{"formula": "elpasolite Cs2LiLaCl6", "sg": "Fm-3m", "xc": "SCAN", "remark": "doubtful: it includes the strain energy of another functional's geometry", "formation energy [eV/atom]": -2.49}